Simulation summary

Formula & Space group & Functional & Remark & Elastic constant C$_{11}$ [GPa] & Elastic constant C$_{12}$ [GPa] & Elastic constant C$_{13}$ [GPa] & Elastic constant C$_{33}$ [GPa] & Elastic constant C$_{44}$ [GPa] \\
\hline
PbSiP$_2$ & P3m1 & PBE+D3(BJ) & doubtful: the cell is unstable against strain in DFT & 103.3 & 29.38 & 5.39 & 41.89 & -8.84 \\
In$_2$AsF & P4/nmm & SevenNet-l3i5 (machine-learned potential) & - & 50.06 & 28.57 & 23.36 & 72.08 & -0.66 \\